DFT results

## amorphous In-Ga-Zn-O (In:Ga:Zn = 1:4:1), Ga atom (with a share of the trapped electrons; neighbours O at 1.89, 1.89 and 1.99 Å; nearest metal Ga at 2.43 Å; 1.57 Å from the defect) at an O vacancy (charge 0; the missing O was bonded to 3 Ga; nearest metals Ga at 1.5 Å, Ga at 1.6 Å, Ga at 2.6 Å, Ga at 3.5 Å and Zn at 3.5 Å)
HSE06 on r2SCAN geometries results
remark: such values missed their lab check; a learned potential made the glass
quadrupole coupling C_Q of ⁷¹Ga: -23.1 MHz
field-gradient asymmetry η: 0.78

## a-In-Ga-O (cation ratio In:Ga = 1:2), Ga atom (with a share of the trapped electrons; neighbours O at 1.90, 1.91 and 1.95 Å; nearest metal In at 2.69 Å; 1.46 Å from the defect) at an O vacancy holding one H (charge -1; as H on metal; the missing O was bonded to 1 In and 2 Ga; nearest metals Ga at 1.5 Å, In at 1.6 Å, Ga at 2.3 Å, Ga at 3.3 Å and In at 3.4 Å)
LAK on r2SCAN geometries results
remark: such values missed their lab check; a learned potential made the glass; metals trap two of the electrons, and in HSE06 such forms are almost never as stable as charge +1
quadrupole coupling C_Q of ⁷¹Ga: -20.4 MHz
field-gradient asymmetry η: 0.72

## a-Ga-Zn-O (cation ratio Ga:Zn = 5:1), Ga atom (bonded to 5 O; 3.83 Å from the defect) at an O vacancy holding two H (charge 0; as two H on metals; the missing O was bonded to 3 Ga; nearest metals Ga at 1.8 Å, Ga at 2.1 Å, Ga at 2.2 Å, Ga at 3.1 Å and Zn at 3.4 Å)
LAK on r2SCAN geometries results
remark: such values missed their lab check; a learned potential made the glass; the sign means little, as η is near 1
quadrupole coupling C_Q of ⁷¹Ga: 9.0 MHz

## a-In-Ga-O (cation ratio In:Ga = 1:5), Ga atom (neighbours O at 1.86, 1.89 and 1.93 Å; H at 1.53 Å; nearest metal Ga at 3.12 Å; 1.53 Å from the defect) at interstitial H (charge -1; as H on metal; nearest metals Ga at 1.5 Å, Ga at 2.7 Å, Ga at 2.8 Å, Ga at 2.9 Å and Ga at 3.1 Å)
LAK on r2SCAN geometries results
remark: such values missed their lab check; a learned potential made the glass; usually not the lowest form at this charge
quadrupole coupling C_Q of ⁷¹Ga: -29.1 MHz
field-gradient asymmetry η: 0.33

## amorphous In-Ga-Zn-O (In:Ga:Zn = 3:2:1), Ga atom (bonded to 4 O; to 5 O without the defect; 3.70 Å from the defect) at an O vacancy (charge +2; the missing O was bonded to 3 In; nearest metals In at 2.0 Å, In at 2.3 Å, In at 2.4 Å, Ga at 3.1 Å and Ga at 3.4 Å)
LAK on r2SCAN geometries results
remark: such values missed their lab check; a learned potential made the glass
quadrupole coupling C_Q of ⁷¹Ga: 19.9 MHz

## amorphous Ga2O3, Ga atom (bonded to 5 O at 1.85 to 2.10 Å) (the lower in coupling of 2 such), defect-free, quenched sample 7
HSE06 on r2SCAN geometries results
remark: such values missed their lab check; a learned potential made the glass
quadrupole coupling C_Q of ⁷¹Ga: -16.6 MHz

## a-Ga-Zn-O (cation ratio Ga:Zn = 2:1), Ga atom (with a share of the trapped electrons; neighbours O at 1.82, 1.88 and 1.93 Å; nearest metal Ga at 2.44 Å; 5.41 Å from the defect) at interstitial H (charge -1; as a hydroxyl; nearest metals Ga at 2.4 Å, Zn at 2.5 Å, Zn at 2.7 Å, Ga at 3.2 Å and Ga at 3.2 Å)
HSE06 on r2SCAN geometries results
remark: such values missed their lab check; a learned potential made the glass; metals trap two of the electrons
quadrupole coupling C_Q of ⁷¹Ga: 16.5 MHz
field-gradient asymmetry η: 0.87